With rSCAN, we obtain for a neutral Ru monovacancy (VRu) in SrLaRu2Si2 (P4mm) (supercell size: 24 atoms, reference: pure elements) (remark: doubtful: it includes the strain energy of another functional's geometry) a defect formation enthalpy ΔH_f of 2.32 eV. With HSE06, we obtain for a neutral C monovacancy (VC) (site 1 of 7) in Hf4Zr3C7 (R3m) (supercell size: 42 atoms, reference: pure elements) (remark: doubtful: it includes the strain energy of another functional's geometry) a defect formation enthalpy ΔH_f of 0.88 eV.